First-principles data

When SnGeBi$_{4}$Te$_{8}$ (Cm) (-1.5% strain applied along the [010] axis) is calculated with vdW-DF-C09, the volume is 32.5 Å³/atom.